Computed values

1T-titanium diselenide, dilute S impurity
functional: r²SCAN+rVV10
remark: it replaces Se; with a chemical potential of -0.87 eV for the replaced atom
impurity solution energy relative to its pure element: -1.17 eV

SnRhSm [P6̄2m, #189], dilute Ru impurity
functional: r²SCAN
remark: it replaces Rh; with a chemical potential of -1.03 eV for the replaced atom
impurity solution energy relative to its pure element: -0.03 eV

Rh [Fm-3m], dilute Al solute
functional: r²SCAN
remark: it replaces Rh
impurity solution energy relative to its pure element: -2.01 eV
enthalpy of dissolution per solute atom at saturation: 0.32 eV
ΔV: -0.3 Å³ per solute atom
vacancy–solute binding energy at the most strongly binding neighbor site: -0.11 eV

Chevrel-phase Mo₆SrS₈, dilute Si impurity
functional: r²SCAN
remark: it replaces S; with a chemical potential of -1.55 eV for the replaced atom
impurity solution energy relative to its pure element: 1.07 eV